Q: What does DFT (LDA) give for Cd substituting for Zr in ZrO2 in Pca21 (25% Cd)?
A: The total magnetic moment per cell is 2 μ_B and the largest local magnetic moment (spin contribution) is 0.322 μ_B.

Q: What does DFT (r2SCAN) give for the point defect Hf_Zn in ilmenite-type zinc metatitanate (25% Hf substitution)?
A: The total magnetic moment per cell is 2 μ_B and the largest local magnetic moment (spin contribution) is 0.650 μ_B.

Q: What does vdW-DF-cx give for the point defect P_O (site 2 of 3) in strontium orthostannate in P4₂/ncm, No. 138 (1 in every 16 substituted) (remark: doubtful: the moment doesn't fit the electron count, so bands are partly filled on this k-mesh)?
A: The total magnetic moment per cell is 0.865 μ_B and the largest local magnetic moment (spin contribution) is 0.269 μ_B.

Task: estimate the DFT (r2SCAN) result for the point defect Sb_S (2-fold site) in sodium metathioborate in R3̄c, No. 167 (1 in every 24 substituted).
Answer: total magnetic moment per cell 1 μ_B and largest local magnetic moment (spin contribution) 0.188 μ_B